DFT results

* InAl2NP2 (P3m1, #156), at 4 GPa: r2SCAN relative volume change -3.610 %
* InGaZnO4 (R3m, #160), at 4 GPa: r2SCAN relative volume change -2.101 %
* Ge4SSeTe2 (R3m), at 6 GPa: r2SCAN relative volume change -12.28 %
* Ba2CoAuN (P4/mmm, #123), at 4.5 GPa: r2SCAN relative volume change -6.012 %
* AgCuHgSnTe4 (I-4, #82), at 6 GPa: r2SCAN relative volume change -9.789 %
* BeCd4S5 (I-4, #82), at 1 GPa: r2SCAN relative volume change -1.437 %
* Al3NP2 (P63mc), at 7.5 GPa: HSE06 relative volume change -6.062 %
* InBNP (R3m, #160), at 10 GPa: r2SCAN relative volume change -6.201 %
* Ca4Cu4SbAs3 (I4mm, #107), at 10 GPa: r2SCAN relative volume change -11.05 %
* CS14 (R-3m, #166), at 4.5 GPa: HSE06+D3 relative volume change -24.78 %
* ZrNi6Al (P4/mmm, #123), at 16 GPa: r2SCAN relative volume change -6.785 %
* In6AlAs6Sb (R3m), at 4 GPa: r2SCAN relative volume change -5.958 %
* Mn2CoZn (P4mm, #99), at 10 GPa: r2SCAN relative volume change -12.48 %
* InCu (P63/mmc), at 5 GPa: r2SCAN relative volume change -5.128 %
* Ca2PtGaO6 (R-3, #148), at 16 GPa: r2SCAN relative volume change -7.369 %
* AlBN2 (R3m, #160), at 6 GPa: r2SCAN relative volume change -2.196 %
* CsNa2RhCl6 (R-3, #148), at 6 GPa: r2SCAN relative volume change -24.55 %
* SnSiGe2 (R3m, #160), at 1 GPa: r2SCAN relative volume change -1.459 %
* CaMgAsCl (R-3m, #166), at 6 GPa: HSE06+D3 relative volume change -13.24 %
* CuAu-ordered GaAlAs2, at 2 GPa: r2SCAN relative volume change -2.502 %
* Sc2Zr2CoNiZn2 (I4mm), at 8 GPa: r2SCAN relative volume change -6.309 %
* LaYO3 (P-3m1, #164), at 5 GPa: r2SCAN relative volume change -3.535 %
* CaSnF6 (P312, #149), at 8 GPa: r2SCAN relative volume change -15.10 %
* La2Zr2O5Te2 (I4/mmm, #139), at 9 GPa: HSE06 relative volume change -11.17 %
* Ti4IrAg (P4/mmm, #123), at 4 GPa: r2SCAN relative volume change -2.558 %
* Al3PSb2 (I-4m2, #119), at 1.5 GPa: r2SCAN relative volume change -2.184 %
* scheelite LuVO4, at 10 GPa: HSE06 relative volume change -5.389 %
* CoSi2 (I4/mcm, #140), at 4.5 GPa: r2SCAN relative volume change -2.184 %
* Na2CaGeCl6 (R3, #146), at 1 GPa: r2SCAN relative volume change -3.123 %
* InGa3Te3S (P3m1, #156), at 2 GPa: r²SCAN+D3(BJ) relative volume change -6.055 %
* B4CO4 (I-4, #82), at 10 GPa: r2SCAN relative volume change -3.468 %
* V4Mo (R-3m), at 8 GPa: r2SCAN relative volume change -3.564 %